| formula | space group | system | theory | remark | result |
|---|---|---|---|---|---|
| CaF<sub>2</sub> | Fm-3m, No. 225 | Pt substituting for Ca (Pt<sub>Ca</sub>) | DD-RSH-CAM | this charge state isn't settled | d<sub>NN</sub>(Pt–F) at q = 0 1.94 Å; off-center distance of the Pt dopant, charge state 0 1.23 Å; d<sub>NN</sub>(Pt–F) at q = -1 2.14 Å; off-center distance of the Pt dopant, charge state -1 1.12 Å; d<sub>NN</sub>(Pt–F) at q = -2 2.01 Å; off-center distance of the Pt dopant, charge state -2 1.22 Å |
| YAG (Y<sub>3</sub>Al<sub>5</sub>O<sub>12</sub>) | Ia-3d, No. 230 | Ag substituting for Y (Ag<sub>Y</sub>), chemical potentials referenced to the elemental phases | HSE06 | a hybrid suits this metal reservoir poorly; not checked against measurements | E<sub>form</sub> (E<sub>F</sub> at midgap) 9.89 eV; equilibrium charge state for a mid-gap Fermi level -2 e; formation energy E<sub>f</sub> of the defect with charge +2 for a Fermi level at the top of the valence band 10.84 eV; formation energy E<sub>f</sub> of the defect with charge +1 for a Fermi level at the top of the valence band 11.27 eV; formation energy E<sub>f</sub> of the defect with charge 0 for a Fermi level at the top of the valence band 11.90 eV; formation energy E<sub>f</sub> of the defect with charge -1 for a Fermi level at the top of the valence band 13.39 eV |
| tetragonal (P42/nmc) HfO2 with Y on 9.38% of the cation sites and V on 9.38% of the cation sites | - | stress-free, one quasi-random Hf26Y3V3O64 cell | PBEsol | the same calculation in r2SCAN+rVV10 missed its lab check | relative energy with respect to the ferroelectric Pca2_1 phase -16.0 meV per formula unit |
| a bilayer of ZrSSe (S-Zr-Se from the bottom) on SnSe2 in AbC AbC stacking | - | sites lettered from the bottom, anions in capitals, strained to a common lattice | rev-vdW-DF2 | not checked against measurements | absolute VBM position (referenced to the vacuum above) -6.027 eV; CBM energy referenced to the top-surface vacuum level -5.502 eV |
| initially adsorbate-free TiN(100) slab with Cl added at an areal density of 16.8 nm⁻² | - | recoil ejection of TiCl3 from the surface, TiCl<sub>3</sub> with 3 Ti-Cl bonds to the surface given 2.662 eV of translational energy straight out along the normal, its Ti starting 1.69 Å under the highest atom, single run in a 0.71 nm² cell at 0 K | r²SCAN molecular dynamics | may be off, as the trajectory didn't conserve energy well | maximum atomic displacement in the slab as the TiCl<sub>3</sub> clears the surface 0.34 Å |
| InAl<sub>3</sub>As<sub>4</sub> | P-43m, No. 215 | Fe interstitial defect (Fe<sub>i</sub>), ordered phase of the alloy | HSE06 | - | d<sub>NN</sub>(Fe–As) at q = +2 2.46 Å; d<sub>NN</sub>(Fe–As) at q = +1 2.38 Å; d<sub>NN</sub>(Fe–As) at q = 0 2.42 Å |
| gas-phase dissociative ionization e⁻ + W(CO)4(NCMe) → W(CO)4⁺ + MeCN + 2 e⁻ | - | NCMe: acetonitrile | PBE0-D3(BJ)//ωB97X-D3(BJ) | not checked against measurements | thermochemical threshold at 0 K 9.91 eV |
| (CH<sub>3</sub>)<sub>3</sub>CNH<sub>2</sub>(ads) → CH<sub>3</sub>C(CH<sub>2</sub>)(CH<sub>3</sub>)NH<sub>2</sub>(ads) + H(ads) on Rh(111) at a CO precoverage of 7.9 nm⁻² | - | lateral cell area: 1.01 nm² | harmonic transition-state theory on rev-vdW-DF2 | this method missed its lab check on clean surfaces' barriers; any barrier to entering the layer is left out; may be too fast, as any rise to the separated fragments isn't counted | log10 of the reactive uptake coefficient at 300 °C, excluding site blocking by the layer 0.0 |
| TaN | P-6m2, No. 187 | Bi substituting for N (Bi<sub>N</sub>), rich limits from the elemental reference phases or the onset of spontaneous vacancy formation, neglecting secondary compound phases | RPBE on r²SCAN geometries | not checked against measurements | Bi impurity formation energy in the Ta-rich limit, referenced to bulk Bi 11.00 eV; Bi impurity formation energy in the N-rich limit, referenced to bulk Bi 12.89 eV |
| gas-phase reaction Nb(CH<sub>3</sub>O)<sub>2</sub>Cl<sub>3</sub> + CH<sub>3</sub>OH → Nb(CH<sub>3</sub>O)<sub>3</sub>Cl<sub>2</sub> + HCl | - | - | PBE0-D3(BJ)//ωB97X-D3(BJ) | the same calculation in ωB97M-V missed its lab check on transition metals' reaction enthalpies | ΔH<sub>rxn</sub> at 298 K -2.2 kJ mol⁻¹ |
| amorphous In-Ga-Zn-O (In:Ga:Zn = 2:1:3) | - | O atom (bonded to 1 In, 1 Ga and 2 Zn at 1.93 to 2.30 Å), defect-free quenched configuration #5 | r2SCAN | such values missed their lab check; a learned potential made the glass | C_Q(¹⁷O) -1.95 MHz; EFG asymmetry parameter η 0.76 |
| Al(CH<sub>3</sub>)<sub>2</sub>Cl* dissociation into Al(CH<sub>3</sub>)Cl* and CH<sub>3</sub>* on the Al/Ru-terminated RuAl(110) surface | - | - | harmonic transition-state theory on r²SCAN+rVV10//rev-vdW-DF2 | the same calculation in rev-vdW-DF2 missed its lab check on barriers; it probably has a faster way to split; the slab's lower magnetic state isn't used | log10 of the rate constant of the forward reaction in s⁻¹ at 200 °C 11.7; log10 of the rate constant of the forward reaction in s⁻¹ at 300 °C 11.8; log10 of the rate constant of the forward reaction in s⁻¹ at 400 °C 11.9; base-10 logarithm of the per-site reverse rate constant in s⁻¹ at 300 °C and unit coverages 9.1; log10 of the reaction probability per gas-surface collision at 300 °C 0.0 |
| solid Ba(diglyme)2(C2H12B2N)2 (C2H12B2N has SMILES [BH3-][N+]([BH3-])(C)C) | - | crystal of discrete molecules packed in P21/c, 4 f.u. in the primitive cell | PBE0-D4//rev-vdW-DF2 | the same calculation in rev-vdW-DF2 missed its lab check on differences between like compounds | electronic sublimation energy (no vibrational corrections) 149.8 kJ mol⁻¹; sublimation enthalpy at 298 K from the static energy with a −2RT correction 144.8 kJ mol⁻¹; ΔE<sub>disp</sub> (D4 part of the static sublimation energy) 141.7 kJ mol⁻¹ |
| amorphous Ga-Zn oxide (Ga:Zn = 1:1) | - | O atom (bonded to 3 Ga and 1 Zn; 3.37 Å from the defect) at an O vacancy holding one H (charge +1; as H on metal; the missing O was bonded to 2 Ga and 2 Zn; nearest metals Ga at 1.8 Å, Ga at 2.1 Å, Zn at 2.4 Å, Zn at 2.4 Å and Zn at 3.5 Å) | r2SCAN | such values missed their lab check; a learned potential made the glass | C_Q(¹⁷O) 3.04 MHz; EFG asymmetry parameter η 0.71 |
| polar orthorhombic (Pca21) HfO2 with Y on 6.25% of the cation sites and compensating vacancies on 1.56% of the O sites | - | clamped to the polar phase's (001) plane at +3% biaxial strain, in its own lowest orientation, one quasi-random Hf30Y2O63 cell | r²SCAN+rVV10 | not checked against measurements | ΔE relative to the polar Pca2_1 film -27.3 meV per formula unit |
| gas-phase oxidative addition of HF to Ni(CO)<sub>3</sub> to form NiHF(CO)<sub>3</sub> | - | - | PBE0-D3(BJ)//ωB97X-D3(BJ) | the same calculation in ωB97M-V missed its lab check on activation energies | 298 K activation enthalpy for the singlet channel measured from the separated-reactant asymptote 162.1 kJ mol⁻¹ |
| TiN/o-ZrO<sub>2</sub>/TiN stack in short circuit ((001)-oriented Pca2_1 film, Ti-terminated (111) electrodes) | - | 8 cation planes thick, rock-salt TiN strained to fit the film, abrupt single-domain model, polarization counted from cubic fluorite, with 1/2 H added for each outermost cation at its top interface, polarized away from the top interface | PBEsol on r²SCAN+rVV10 geometries | not checked against measurements; a band edge is near the Fermi level in r2SCAN+rVV10, so carriers may spill into the film; electrons in the film probably pin an interface's barrier; a band edge is near the Fermi level in r2SCAN+rVV10, so carriers may spill into the film in the reference capacitor; electrons in the film probably pin an interface's barrier in the reference capacitor | top-interface n-type SBH change from its stoichiometric value -0.09 eV |
| Ir | Fm-3m, No. 225 | decohesion at a (111) layer of phosphorus atoms substituting for iridium, P coverage 3.91 atoms nm⁻² or 1 per 4 primitive 1×1 cells, no net cell charge, cleavage through a 2.22 Å interlayer gap | r2SCAN | this method missed its lab check | change in relaxed cleavage energy per phosphorus atom (energy of segregation from the crystal to the cleaved surface, negative means embrittlement) -1.43 eV; change in relaxed work of separation ΔW<sub>sep</sub>/W<sub>sep</sub>,0 relative to the pure crystal -17.7 % |
| amorphous In-Ga-Zn-O (In:Ga:Zn = 1:3:6) | - | O atom (bonded to 2 Ga and 1 Zn; 3.45 Å from the defect) at an O vacancy (charge 0; the missing O was bonded to 4 Zn; nearest metals Zn at 1.6 Å, Zn at 1.8 Å, Zn at 1.8 Å, Zn at 2.9 Å and Zn at 3.1 Å) | r2SCAN | such values missed their lab check; a learned potential made the glass | C_Q(¹⁷O) 5.42 MHz; EFG asymmetry parameter η 0.30 |
| BAs | F-43m | under a constant hydrostatic tension of 2 GPa, in tension along [100], other stresses relaxed, stress and strain counted from the hydrostatic state | PBEsol | - | true tensile stress at 15% strain 33.6 GPa; true tensile stress at 17.5% strain 37.9 GPa; true tensile stress at 20% strain 41.5 GPa; true tensile stress at 22.5% strain 44.3 GPa; true tensile stress at 25% strain 46.2 GPa; true tensile stress at 27.5% strain 47.4 GPa |
| amorphous In-Zn-O with In:Zn = 1:3 | - | Zn atom (neighbours O at 1.88, 1.90 and 1.93 Å; nearest metal Zn at 2.95 Å; 2.45 Å from the defect) at an O vacancy (charge +2; the missing O was bonded to 4 Zn; nearest metals Zn at 1.9 Å, Zn at 2.1 Å, Zn at 2.4 Å, Zn at 2.9 Å and Zn at 2.9 Å) | HSE06 on r²SCAN geometries | such values missed their lab check; a learned potential made the glass | ⁶⁷Zn quadrupolar coupling constant C_Q 52.7 MHz; EFG asymmetry parameter η 0.36 |
| ZnF2(110) with one added ZnF2 unit | - | ligand transfer F* + SiCl2(CH3)2 → Cl* + SiFCl(CH3)2, which hands Cl to the added Zn atom (originally bonded to 5 F), 1.65 nm² cell | RPBE//r²SCAN+rVV10 | r2SCAN+rVV10 missed its lab check on barriers | E<sub>a</sub> from the adsorbed state 0.75 eV; relative energy of the transition state, with the separated reactants as zero 0.33 eV; reverse barrier from the adsorbed products 1.22 eV |
| layered hexagonal (held flat) GaN with Ca on 8.33% of the cation sites and Si on 8.33% of the cation sites | - | clamped to the wurtzite phase's (0001) plane at 0% biaxial strain, one quasi-random Ga40Ca4Si4N48 cell | PBEsol | not checked against measurements | lattice parameter a 3.206 Å; lattice parameter c 5.039 Å |
| amorphous In<sub>2</sub>O<sub>3</sub> | - | O atom (neighbours In at 2.12 Å (which has 5 O), In at 2.14 Å (6 O), In at 2.22 Å (5 O), In at 2.28 Å (6 O)), non-defective cell, melt-quench realization 7, spectrum broadened by 1 eV, photon energies calibrated using the experimental ZnO peak | LAK with a full core hole on r²SCAN geometries | such values missed their lab check; a learned potential made the glass | O K-edge absorption onset at a cross section of 0.25 Mb 531.74 eV; O K-edge XAS centroid (528–548 eV) 538.18 eV; photon energy of the 1st of 2 absorption maxima at the oxygen K edge 533.4 eV; O K-edge XAS peak position (peak 2 of 2) 539.6 eV |